compound; space group; case; method; calculated smallest direct gap [eV]
K₂Ag₂SeTe; P4mm, no. 99; -; GGA-PBEsol; 0.513
ZrSiC₂; P3m1, no. 156; uniaxially strained by +2% along [11̄00]; HSE06@PBE; 1.428
KInP2S7; C2; -; r²SCAN; 2.529
Li₃Ag₅O₄; C2/m, no. 12; -; HSE; 1.937
Ge₄SSe₂Te; Pm, no. 6; +2.25% biaxial strain in (001), no Poisson relaxation; HSE; 1.270
Mo2S3Se; P21/m; +1.5% uniaxial strain along [010]; PBE+D3(BJ); 1.326
CsInMo2O8; P-3m1; -; r²SCAN; 4.619
Ga₆PAs₅; Cm, no. 8; (001)-plane biaxial strain: -2.25%; GGA-PBE; 0.517